Calculated properties

[r2SCAN] K4MnGa3O8(OH)4 (P-4, #81): crystallographic density Dx = 3.04 g/cm^3, energy relative to competing phases = 52 meV per atom, E_coh = 4.09 eV atom⁻¹
[r2SCAN+rVV10] SnWO5 (P-1, #2): crystallographic density Dx = 7.76 g/cm^3, energy relative to competing phases = 40 meV per atom, E_coh = 5.86 eV atom⁻¹